Computed values

PET-OMAD-S (machine-learned potential) predicts that substitutional Zn on the B site in lithium borocarbide (space group P63/mmc) (1 in 18) has a substitution energy of 4.81 eV.
r2SCAN meta-GGA predicts that Cu2ZnGeSe3Te (space group Cm) has a volume of 23.1 Å³ per atom.
SevenNet-0+D3(BJ) (machine-learned potential) gives Br substituting for I in NaH2I (space group P21/m) (1 in 8) a substitution energy of -0.47 eV.
optB86b-vdW predicts that NbMnFeAl (space group F-43m) has a density of states within about 0.4 eV of the Fermi level of 0.936 states/eV per atom, a spin polarisation near the Fermi level of -52.52 % and a largest spin moment on one atom of 0.667 μB.